Relaxed structures from a DFT study of these cases:
- the reaction Al* + N2H4(g) → Al(N2H4)* at the added Al atom (originally bonded to 5 F) on α-AlF3(01-12) with one added AlF3 unit
- the reaction Al(N2H4)* + 3 F* → AlF3(N2H4)(g) at the added Al atom (originally bonded to 5 F) on α-AlF3(01-12) with one added AlF3 unit
- the reaction Al* + 3 F* → AlF3(g) at the added Al atom (originally bonded to 5 F) on α-AlF3(01-12) with one added AlF3 unit
- the reaction Al* + 3 F* + N2H4(g) → AlF3(N2H4)(g) at the added Al atom (originally bonded to 5 F) on α-AlF3(01-12) with one added AlF3 unit
- the etch reaction AlF3(s) + N2H4(g) → AlF3(N2H4)(g) of bulk AlF3 (R-3c)
- the added Al atom (originally bonded to 5 F) carrying 1 N2H4 on α-AlF3(01-12) with one added AlF3 unit

They can include metastable forms and reference structures, such as a clean host or a free molecule. Learned potentials proposed many of the starting structures, and made any amorphous part.

A slab (Al49F147H4N2), relaxed in r2SCAN+rVV10 with the first 56 atoms held:
202
Lattice="13.872 0 0 0.5614 13.8607 0 0 0 32.5" pbc="T T F"
F 6.68 0.451 6
F 13.616 0.451 6.001
F 3.353 3.916 6
F 10.285 3.914 6.001
F 6.958 7.379 6.001
F 13.898 7.383 6
F 3.633 10.847 6
F 10.57 10.849 6.001
F 1.965 0.369 7.363
F 8.901 0.369 7.363
F 3.991 1.794 7.396
F 10.927 1.794 7.397
F 5.574 3.834 7.363
F 12.509 3.834 7.362
F 0.663 5.26 7.395
F 7.6 5.259 7.396
F 2.246 7.3 7.363
F 9.181 7.299 7.362
F 4.272 8.725 7.396
F 11.207 8.725 7.395
F 5.854 10.765 7.363
F 12.791 10.765 7.363
F 0.944 12.19 7.396
F 7.88 12.19 7.396
Al 0.153 0.141 7.579
Al 7.089 0.141 7.579
Al 3.762 3.606 7.579
Al 10.697 3.606 7.58
Al 0.434 7.072 7.579
Al 7.37 7.071 7.579
Al 4.042 10.536 7.579
Al 10.978 10.537 7.579
Al 3.605 0.18 7.966
Al 10.541 0.18 7.967
Al 0.277 3.646 7.966
Al 7.214 3.645 7.967
Al 3.886 7.111 7.966
Al 10.822 7.111 7.965
Al 0.559 10.576 7.966
Al 7.494 10.576 7.966
F 6.93 1.913 8.076
F 13.866 1.913 8.076
F 2.002 3.298 8.083
F 8.938 3.297 8.086
F 3.603 5.378 8.076
F 10.539 5.378 8.075
F 5.611 6.763 8.085
F 12.546 6.763 8.082
F 7.211 8.843 8.075
F 14.147 8.843 8.077
F 2.283 10.227 8.084
F 9.219 10.228 8.083
F 3.883 12.308 8.076
F 10.819 12.308 8.077
F 5.891 13.693 8.084
F 12.827 13.693 8.084
F 4.146 3.341 9.42
F 11.073 3.342 9.429
F 0.811 6.788 9.414
F 7.748 6.807 9.424
F 4.405 10.277 9.449
F 11.345 10.27 9.42
F 8.045 13.735 9.418
F 1.072 13.758 9.464
F 3.281 0.629 9.597
F 10.252 0.601 9.624
F 13.842 4.045 9.622
F 6.904 4.069 9.617
F 3.572 7.54 9.614
F 10.505 7.529 9.615
F 7.184 10.999 9.616
F 14.114 11.01 9.604
F 5.475 0.614 10.822
F 0.935 8.93 10.833
F 0.675 2.004 10.947
F 7.61 2.022 10.891
F 2.133 4.059 10.878
F 9.068 4.068 10.89
F 4.28 5.487 10.869
F 11.208 5.48 10.892
F 5.738 7.532 10.88
F 12.668 7.52 10.879
F 7.893 8.95 10.895
F 2.411 10.983 10.925
F 9.339 11.001 10.88
F 4.569 12.408 10.869
F 11.489 12.409 10.896
F 12.402 0.602 10.951
Al 7.217 0.28 11.133
Al 3.883 3.749 11.131
Al 10.821 3.737 11.148
Al 0.552 7.196 11.125
Al 7.489 7.211 11.137
Al 11.086 10.672 11.137
Al 0.281 0.265 11.239
Al 4.165 10.677 11.197
Al 3.755 0.284 11.289
Al 4.022 7.216 11.345
Al 0.681 10.661 11.315
Al 10.689 0.279 11.371
Al 0.42 3.732 11.365
Al 7.355 3.75 11.353
Al 10.955 7.209 11.352
Al 7.629 10.683 11.355
F 3.51 2.048 11.607
F 10.424 2.044 11.625
F 5.599 3.431 11.618
F 12.535 3.423 11.623
F 7.099 5.513 11.615
F 14.04 5.5 11.605
F 2.271 6.883 11.605
F 9.201 6.883 11.616
F 3.774 8.966 11.633
F 10.696 8.971 11.611
F 5.892 10.339 11.613
F 12.794 10.336 11.581
F 7.377 12.449 11.612
F 14.311 12.409 11.616
F 2.587 13.791 11.597
F 9.49 13.818 11.612
F 6.915 0.734 12.882
F 3.576 4.248 12.867
F 10.521 4.201 12.89
F 7.177 7.671 12.876
F 14.126 7.65 12.861
F 3.93 11.127 12.944
F 10.771 11.125 12.884
F 4.27 0.028 12.968
F 13.897 0.665 12.988
F 0.993 10.29 13.009
F 0.82 3.488 13.085
F 7.738 3.481 13.077
F 4.405 6.925 13.071
F 11.334 6.946 13.076
F 8.022 10.442 13.086
F 11.617 13.855 13.094
F 2.208 0.734 14.149
F 1.196 12.441 14.245
F 9.06 0.639 14.45
F 11.215 2.135 14.426
F 4.33 2.215 14.362
F 5.74 4.171 14.426
F 0.958 5.594 14.409
F 7.892 5.616 14.409
F 4.587 9.067 14.376
F 11.445 9.074 14.433
F 12.9 11.017 14.443
F 6.009 11.105 14.417
Al 7.322 0.443 14.54
Al 10.935 3.867 14.536
Al 4.002 3.958 14.509
F 12.676 4.087 14.462
Al 0.646 7.317 14.509
Al 7.59 7.347 14.52
F 2.397 7.57 14.47
F 9.328 7.574 14.451
Al 11.154 10.809 14.537
F 8.129 12.562 14.53
Al 0.52 0.316 14.736
Al 3.901 0.488 14.671
Al 4.273 10.818 14.692
Al 0.791 10.758 14.782
Al 10.873 0.386 14.932
Al 0.577 3.826 14.924
Al 7.509 3.881 14.913
Al 11.096 7.317 14.922
Al 4.178 7.371 14.892
F 2.555 10.418 14.907
Al 7.731 10.801 14.928
F 4.05 12.612 15.016
F 12.652 0.061 15.128
F 5.646 0.169 15.081
F 0.322 2.054 15.147
F 7.176 2.089 15.133
F 2.41 3.571 15.109
F 9.299 3.552 15.101
F 10.786 5.519 15.132
F 5.968 7.013 15.11
F 12.89 6.987 15.08
F 0.473 8.959 15.099
F 7.432 8.994 15.109
F 9.53 10.499 15.133
F 3.86 5.583 15.168
F 11.057 12.448 15.151
F 3.45 0.921 16.323
F 1.849 13.672 16.302
F 0.655 11.097 16.433
F 10.546 0.807 16.508
F 0.333 4.298 16.502
F 7.214 4.292 16.497
F 10.832 7.733 16.511
F 3.931 7.861 16.493
F 7.372 11.1 16.537
N 4.346 10.687 16.716
H 4.336 9.697 16.988
H 2.33 11.015 17.003
H 5.192 11.146 17.08
N 3.224 11.372 17.366
Al 3.402 13.416 17.387
F 5.042 13.053 17.671
H 3.254 11.144 18.36
F 2.667 13.835 18.798

A slab (Al49F147H4N2), relaxed in r2SCAN+rVV10 with the first 56 atoms held:
202
Lattice="13.872 0 0 0.5614 13.8607 0 0 0 32.5" pbc="T T F"
F 6.68 0.451 6
F 13.616 0.451 6.001
F 3.353 3.916 6
F 10.285 3.914 6.001
F 6.958 7.379 6.001
F 13.898 7.383 6
F 3.633 10.847 6
F 10.57 10.849 6.001
F 1.965 0.369 7.363
F 8.901 0.369 7.363
F 3.991 1.794 7.396
F 10.927 1.794 7.397
F 5.574 3.834 7.363
F 12.509 3.834 7.362
F 0.663 5.26 7.395
F 7.6 5.259 7.396
F 2.246 7.3 7.363
F 9.181 7.299 7.362
F 4.272 8.725 7.396
F 11.207 8.725 7.395
F 5.854 10.765 7.363
F 12.791 10.765 7.363
F 0.944 12.19 7.396
F 7.88 12.19 7.396
Al 0.153 0.141 7.579
Al 7.089 0.141 7.579
Al 3.762 3.606 7.579
Al 10.697 3.606 7.58
Al 0.434 7.072 7.579
Al 7.37 7.071 7.579
Al 4.042 10.536 7.579
Al 10.978 10.537 7.579
Al 3.605 0.18 7.966
Al 10.541 0.18 7.967
Al 0.277 3.646 7.966
Al 7.214 3.645 7.967
Al 3.886 7.111 7.966
Al 10.822 7.111 7.965
Al 0.559 10.576 7.966
Al 7.494 10.576 7.966
F 6.93 1.913 8.076
F 13.866 1.913 8.076
F 2.002 3.298 8.083
F 8.938 3.297 8.086
F 3.603 5.378 8.076
F 10.539 5.378 8.075
F 5.611 6.763 8.085
F 12.546 6.763 8.082
F 7.211 8.843 8.075
F 14.147 8.843 8.077
F 2.283 10.227 8.084
F 9.219 10.228 8.083
F 3.883 12.308 8.076
F 10.819 12.308 8.077
F 5.891 13.693 8.084
F 12.827 13.693 8.084
F 11.076 3.347 9.419
F 0.806 6.811 9.425
F 7.761 6.804 9.418
F 4.415 10.256 9.421
F 11.347 10.276 9.425
F 1.074 13.749 9.446
F 8.033 13.725 9.422
F 4.107 3.355 9.476
F 3.273 0.604 9.603
F 10.226 0.608 9.615
F 6.906 4.064 9.616
F 13.86 4.07 9.62
F 3.568 7.511 9.616
F 10.512 7.549 9.615
F 7.208 11.008 9.615
F 14.127 11.015 9.606
F 5.456 0.577 10.844
F 4.56 12.385 10.842
F 12.386 0.606 10.914
F 0.66 2.016 10.923
F 7.61 2 10.887
F 9.062 4.071 10.861
F 4.271 5.456 10.936
F 11.211 5.502 10.877
F 5.746 7.515 10.855
F 12.673 7.556 10.893
F 7.918 8.947 10.876
F 0.954 8.951 10.866
F 2.414 10.975 10.943
F 9.367 11.02 10.915
F 11.489 12.422 10.893
F 2.134 4.066 10.966
Al 7.199 0.272 11.135
Al 10.809 3.759 11.134
Al 0.555 7.215 11.144
Al 7.493 7.201 11.13
Al 4.186 10.646 11.145
Al 11.108 10.682 11.145
Al 0.269 0.281 11.189
Al 3.738 0.256 11.306
Al 10.666 0.299 11.348
Al 3.881 3.721 11.268
Al 4.029 7.181 11.34
Al 10.96 7.225 11.35
Al 0.686 10.676 11.322
Al 7.653 10.672 11.343
Al 7.353 3.737 11.355
Al 0.41 3.757 11.362
F 3.494 1.993 11.632
F 10.413 2.061 11.61
F 5.622 3.384 11.612
F 12.518 3.438 11.595
F 7.111 5.507 11.616
F 14.016 5.534 11.612
F 2.265 6.895 11.621
F 9.21 6.893 11.621
F 3.79 8.946 11.599
F 10.697 8.99 11.626
F 5.92 10.313 11.586
F 12.811 10.333 11.565
F 7.382 12.43 11.626
F 14.304 12.424 11.613
F 2.556 13.78 11.602
F 9.473 13.817 11.614
F 6.849 0.709 12.893
F 13.852 0.693 12.935
F 10.492 4.244 12.865
F 7.179 7.701 12.86
F 14.128 7.727 12.893
F 3.971 11.075 12.869
F 10.921 11.149 12.928
F 3.66 4.091 13.021
F 4.442 6.902 13.041
F 4.746 13.787 13.002
F 11.015 0.034 13.067
F 7.78 3.436 13.058
F 0.744 3.52 13.069
F 11.354 6.967 13.079
F 0.898 10.356 13.073
F 8.107 10.432 13.071
F 2.118 0.661 14.295
F 5.776 4.124 14.337
F 7.927 5.626 14.313
F 4.713 8.986 14.275
F 6.09 11.112 14.3
F 1.165 12.485 14.3
F 9.005 0.681 14.397
F 4.232 2.016 14.41
F 11.186 2.185 14.414
F 12.626 4.181 14.395
F 0.935 5.667 14.418
F 2.42 7.632 14.407
F 9.346 7.621 14.436
F 11.525 9.122 14.384
Al 7.261 0.457 14.547
Al 10.899 3.928 14.516
Al 7.608 7.334 14.492
Al 0.683 7.386 14.532
Al 4.381 10.698 14.552
Al 11.234 10.837 14.6
F 8.157 12.575 14.558
Al 0.357 0.431 14.657
Al 3.831 0.356 14.74
Al 4.203 7.293 14.837
F 2.661 10.295 14.782
Al 0.953 10.791 14.844
Al 10.775 0.453 14.884
Al 4.046 3.819 14.863
Al 0.535 3.899 14.897
Al 7.462 3.898 14.89
Al 11.115 7.362 14.905
Al 7.798 10.796 14.872
F 13.006 11.028 14.95
F 3.968 12.419 14.915
F 12.535 0.078 15.046
F 2.269 3.55 15.043
F 0.148 2.128 15.069
F 9.282 3.576 15.082
F 3.811 5.605 15.106
F 10.773 5.582 15.147
F 6.006 6.991 15.118
F 12.919 7.102 15.108
F 7.451 9.004 15.097
F 11.029 12.49 15.118
F 5.603 0.056 15.154
F 7.133 2.075 15.176
F 9.584 10.504 15.158
F 0.592 9.041 15.271
F 0.842 0.032 16.355
F 4.423 3.447 16.448
F 3.935 7.891 16.416
F 3.308 0.219 16.502
F 10.464 0.821 16.48
F 0.192 4.343 16.471
F 7.302 4.413 16.46
F 10.855 7.857 16.477
N 4.662 10.451 16.535
F 7.347 11.099 16.49
F 1.503 11.44 16.508
H 5.666 10.335 16.728
H 4.196 9.56 16.78
Al 2.617 12.825 17.053
N 4.189 11.527 17.402
H 4.986 12.157 17.519
H 4.01 11.148 18.333
F 2.454 12.968 18.685

A slab (Al49F147H4N2), relaxed in r2SCAN+rVV10 with the first 56 atoms held:
202
Lattice="13.872 0 0 0.5614 13.8607 0 0 0 32.5" pbc="T T F"
F 6.68 0.451 6
F 13.616 0.451 6.001
F 3.353 3.916 6
F 10.285 3.914 6.001
F 6.958 7.379 6.001
F 13.898 7.383 6
F 3.633 10.847 6
F 10.57 10.849 6.001
F 1.965 0.369 7.363
F 8.901 0.369 7.363
F 3.991 1.794 7.396
F 10.927 1.794 7.397
F 5.574 3.834 7.363
F 12.509 3.834 7.362
F 0.663 5.26 7.395
F 7.6 5.259 7.396
F 2.246 7.3 7.363
F 9.181 7.299 7.362
F 4.272 8.725 7.396
F 11.207 8.725 7.395
F 5.854 10.765 7.363
F 12.791 10.765 7.363
F 0.944 12.19 7.396
F 7.88 12.19 7.396
Al 0.153 0.141 7.579
Al 7.089 0.141 7.579
Al 3.762 3.606 7.579
Al 10.697 3.606 7.58
Al 0.434 7.072 7.579
Al 7.37 7.071 7.579
Al 4.042 10.536 7.579
Al 10.978 10.537 7.579
Al 3.605 0.18 7.966
Al 10.541 0.18 7.967
Al 0.277 3.646 7.966
Al 7.214 3.645 7.967
Al 3.886 7.111 7.966
Al 10.822 7.111 7.965
Al 0.559 10.576 7.966
Al 7.494 10.576 7.966
F 6.93 1.913 8.076
F 13.866 1.913 8.076
F 2.002 3.298 8.083
F 8.938 3.297 8.086
F 3.603 5.378 8.076
F 10.539 5.378 8.075
F 5.611 6.763 8.085
F 12.546 6.763 8.082
F 7.211 8.843 8.075
F 14.147 8.843 8.077
F 2.283 10.227 8.084
F 9.219 10.228 8.083
F 3.883 12.308 8.076
F 10.819 12.308 8.077
F 5.891 13.693 8.084
F 12.827 13.693 8.084
F 4.142 3.342 9.418
F 11.072 3.342 9.427
F 0.81 6.79 9.416
F 7.753 6.805 9.422
F 4.407 10.277 9.449
F 11.35 10.267 9.42
F 8.037 13.734 9.42
F 1.069 13.755 9.464
F 3.29 0.604 9.608
F 10.248 0.606 9.62
F 6.904 4.071 9.617
F 13.838 4.051 9.621
F 3.567 7.544 9.61
F 10.507 7.535 9.615
F 7.195 10.999 9.617
F 14.115 11.015 9.602
F 5.466 0.604 10.849
F 0.941 8.934 10.833
F 12.398 0.6 10.946
F 0.665 2.008 10.945
F 7.604 2.021 10.888
F 2.125 4.067 10.875
F 9.064 4.068 10.891
F 4.278 5.488 10.852
F 11.207 5.483 10.883
F 5.742 7.531 10.868
F 12.671 7.525 10.881
F 7.905 8.946 10.889
F 2.414 10.979 10.937
F 9.353 11.002 10.893
F 4.568 12.402 10.886
F 11.493 12.409 10.887
Al 7.208 0.278 11.134
Al 3.877 3.747 11.133
Al 10.816 3.741 11.145
Al 0.554 7.199 11.127
Al 7.491 7.209 11.134
Al 11.097 10.672 11.136
Al 0.277 0.269 11.235
Al 4.178 10.672 11.197
Al 3.748 0.279 11.33
Al 4.027 7.21 11.335
Al 10.957 7.21 11.348
Al 0.687 10.664 11.303
Al 10.682 0.282 11.36
Al 0.416 3.737 11.364
Al 7.349 3.748 11.355
Al 7.64 10.678 11.354
F 10.421 2.047 11.621
F 3.492 2.05 11.591
F 5.595 3.433 11.614
F 12.53 3.43 11.621
F 7.101 5.514 11.615
F 14.037 5.509 11.613
F 2.271 6.887 11.608
F 9.205 6.885 11.618
F 3.78 8.96 11.627
F 10.703 8.973 11.615
F 5.907 10.327 11.611
F 12.805 10.332 11.579
F 7.385 12.439 11.618
F 14.309 12.406 11.621
F 2.57 13.793 11.608
F 9.487 13.815 11.6
F 6.915 0.733 12.875
F 10.517 4.213 12.885
F 3.577 4.268 12.857
F 7.174 7.675 12.874
F 14.126 7.677 12.87
F 3.946 11.101 12.941
F 10.833 11.129 12.895
F 4.2 0.011 13.015
F 13.884 0.668 12.986
F 0.975 10.279 13.015
F 0.809 3.489 13.083
F 7.731 3.478 13.079
F 4.424 6.914 13.055
F 11.346 6.937 13.071
F 8.062 10.422 13.079
F 11.599 13.857 13.078
F 4.321 2.191 14.191
F 1.179 12.432 14.242
F 2.152 0.669 14.286
F 9.052 0.657 14.419
F 11.209 2.145 14.418
F 0.954 5.604 14.411
F 7.887 5.614 14.401
F 2.404 7.577 14.423
F 9.333 7.573 14.432
F 4.609 9.045 14.368
F 11.468 9.074 14.391
F 6.055 11.091 14.378
Al 7.313 0.434 14.53
Al 3.996 3.893 14.496
Al 10.933 3.878 14.53
F 5.737 4.144 14.464
F 12.672 4.105 14.455
Al 0.66 7.324 14.509
Al 7.592 7.341 14.513
F 8.184 12.55 14.51
Al 11.172 10.803 14.554
F 12.938 10.99 14.642
Al 0.454 0.331 14.739
Al 4.33 10.81 14.681
Al 3.881 0.483 14.802
Al 0.855 10.749 14.753
Al 10.829 0.399 14.908
Al 0.575 3.825 14.924
Al 7.503 3.871 14.923
Al 4.182 7.337 14.864
Al 11.1 7.323 14.904
F 2.602 10.409 14.898
Al 7.765 10.799 14.909
F 4.066 12.558 15.04
F 12.59 0.045 15.082
F 5.68 0.102 15.07
F 0.256 2.062 15.15
F 7.178 2.078 15.143
F 2.391 3.547 15.086
F 9.302 3.56 15.099
F 10.794 5.532 15.137
F 3.852 5.553 15.13
F 5.972 7.01 15.119
F 12.905 7.029 15.086
F 7.446 8.989 15.117
F 9.554 10.472 15.148
F 11.038 12.449 15.131
F 0.54 8.981 15.171
F 3.674 1.128 16.321
F 1.499 13.623 16.401
F 10.514 0.8 16.493
F 0.324 4.311 16.497
F 7.249 4.313 16.507
F 3.882 7.823 16.461
F 10.839 7.772 16.486
F 7.381 11.115 16.515
F 0.892 11.226 16.451
N 4.536 10.619 16.712
H 5.178 9.875 16.983
H 2.914 9.544 17.129
H 4.918 11.502 17.065
N 3.275 10.449 17.432
Al 2.058 12.253 17.477
F 3.574 12.898 17.773
H 3.502 10.349 18.422
F 1.212 12.062 18.875

A slab (Al49F147H4N2), relaxed in r2SCAN+rVV10 with the first 56 atoms held:
202
Lattice="13.872 0 0 0.5614 13.8607 0 0 0 32.5" pbc="T T F"
F 6.68 0.451 6
F 13.616 0.451 6.001
F 3.353 3.916 6
F 10.285 3.914 6.001
F 6.958 7.379 6.001
F 13.898 7.383 6
F 3.633 10.847 6
F 10.57 10.849 6.001
F 1.965 0.369 7.363
F 8.901 0.369 7.363
F 3.991 1.794 7.396
F 10.927 1.794 7.397
F 5.574 3.834 7.363
F 12.509 3.834 7.362
F 0.663 5.26 7.395
F 7.6 5.259 7.396
F 2.246 7.3 7.363
F 9.181 7.299 7.362
F 4.272 8.725 7.396
F 11.207 8.725 7.395
F 5.854 10.765 7.363
F 12.791 10.765 7.363
F 0.944 12.19 7.396
F 7.88 12.19 7.396
Al 0.153 0.141 7.579
Al 7.089 0.141 7.579
Al 3.762 3.606 7.579
Al 10.697 3.606 7.58
Al 0.434 7.072 7.579
Al 7.37 7.071 7.579
Al 4.042 10.536 7.579
Al 10.978 10.537 7.579
Al 3.605 0.18 7.966
Al 10.541 0.18 7.967
Al 0.277 3.646 7.966
Al 7.214 3.645 7.967
Al 3.886 7.111 7.966
Al 10.822 7.111 7.965
Al 0.559 10.576 7.966
Al 7.494 10.576 7.966
F 6.93 1.913 8.076
F 13.866 1.913 8.076
F 2.002 3.298 8.083
F 8.938 3.297 8.086
F 3.603 5.378 8.076
F 10.539 5.378 8.075
F 5.611 6.763 8.085
F 12.546 6.763 8.082
F 7.211 8.843 8.075
F 14.147 8.843 8.077
F 2.283 10.227 8.084
F 9.219 10.228 8.083
F 3.883 12.308 8.076
F 10.819 12.308 8.077
F 5.891 13.693 8.084
F 12.827 13.693 8.084
F 11.077 3.342 9.42
F 0.806 6.801 9.419
F 7.753 6.809 9.421
F 4.411 10.261 9.429
F 11.349 10.273 9.422
F 8.046 13.724 9.415
F 4.112 3.362 9.476
F 1.077 13.747 9.451
F 3.267 0.622 9.594
F 10.244 0.603 9.62
F 6.91 4.07 9.615
F 13.867 4.059 9.622
F 3.57 7.519 9.617
F 10.505 7.541 9.613
F 7.186 11.007 9.613
F 14.112 11.011 9.607
F 5.469 0.591 10.819
F 4.557 12.395 10.83
F 12.401 0.602 10.936
F 0.671 2.006 10.929
F 7.625 2.008 10.872
F 9.071 4.073 10.867
F 4.277 5.473 10.937
F 11.209 5.493 10.879
F 5.738 7.528 10.868
F 12.666 7.539 10.883
F 0.935 8.944 10.855
F 7.895 8.953 10.883
F 2.405 10.981 10.916
F 9.348 11.01 10.886
F 11.49 12.415 10.894
F 2.139 4.062 10.975
Al 7.214 0.28 11.123
Al 10.816 3.748 11.136
Al 0.549 7.204 11.133
Al 7.484 7.206 11.134
Al 11.092 10.677 11.138
Al 0.283 0.272 11.201
Al 4.166 10.663 11.156
Al 3.75 0.269 11.277
Al 3.892 3.736 11.264
Al 4.022 7.199 11.35
Al 10.953 7.217 11.348
Al 0.68 10.669 11.324
Al 7.634 10.681 11.342
Al 10.682 0.289 11.359
Al 0.416 3.743 11.367
Al 7.36 3.743 11.353
F 3.507 2.004 11.63
F 10.422 2.049 11.618
F 5.63 3.388 11.611
F 12.525 3.424 11.592
F 7.107 5.511 11.614
F 14.022 5.516 11.609
F 2.262 6.897 11.616
F 9.202 6.895 11.616
F 3.776 8.965 11.609
F 10.695 8.983 11.615
F 5.895 10.342 11.606
F 12.798 10.346 11.593
F 7.382 12.444 11.615
F 14.312 12.421 11.62
F 2.575 13.784 11.605
F 9.487 13.815 11.616
F 6.885 0.731 12.872
F 10.523 4.22 12.872
F 7.177 7.699 12.867
F 14.119 7.688 12.871
F 3.912 11.12 12.894
F 10.811 11.138 12.899
F 13.897 0.675 12.963
F 3.676 4.144 13.01
F 0.965 10.344 13.05
F 4.79 13.78 12.957
F 11.058 0.007 13.079
F 7.794 3.449 13.053
F 0.734 3.477 13.078
F 4.418 6.947 13.063
F 11.33 6.959 13.075
F 8.06 10.443 13.073
F 2.186 0.685 14.326
F 4.315 2.071 14.286
F 5.803 4.171 14.334
F 7.928 5.636 14.334
F 4.634 9.051 14.318
F 6.034 11.13 14.325
F 1.199 12.467 14.333
F 9.056 0.676 14.396
F 11.22 2.15 14.418
F 0.939 5.622 14.403
F 11.452 9.097 14.415
Al 7.323 0.467 14.518
Al 10.917 3.892 14.523
F 12.649 4.127 14.459
Al 0.654 7.336 14.511
Al 7.594 7.348 14.504
F 2.396 7.617 14.465
F 9.329 7.621 14.457
F 8.169 12.576 14.525
Al 3.936 0.425 14.649
Al 4.312 10.773 14.588
Al 11.16 10.823 14.558
F 12.92 11.03 14.647
Al 0.425 0.369 14.677
Al 4.079 3.853 14.835
Al 0.832 10.754 14.84
Al 10.828 0.419 14.901
Al 0.568 3.854 14.91
Al 7.484 3.905 14.891
Al 4.185 7.335 14.871
Al 11.094 7.333 14.914
F 2.604 10.398 14.902
Al 7.746 10.812 14.882
F 2.31 3.529 15.011
F 4.023 12.541 14.983
F 5.667 0.085 15.088
F 12.6 0.05 15.106
F 0.228 2.062 15.137
F 9.297 3.546 15.075
F 10.763 5.548 15.129
F 3.826 5.628 15.137
F 5.989 7.019 15.117
F 12.89 7.026 15.08
F 7.427 9.02 15.099
F 11.019 12.475 15.127
F 7.167 2.083 15.15
F 0.492 8.98 15.153
F 9.53 10.511 15.167
F 4.443 3.403 16.404
F 1.618 13.769 16.413
F 3.614 0.519 16.483
F 10.509 0.805 16.491
F 0.278 4.299 16.493
F 7.329 4.397 16.469
F 10.846 7.775 16.502
F 3.97 7.952 16.455
F 0.893 11.119 16.517
F 7.286 11.154 16.485
N 4.51 10.643 16.615
H 4.412 9.635 16.842
H 5.443 10.966 16.909
H 2.557 10.958 17.08
N 3.474 11.375 17.347
Al 3.046 13.332 17.254
H 3.589 11.19 18.346
F 2.932 13.536 18.868
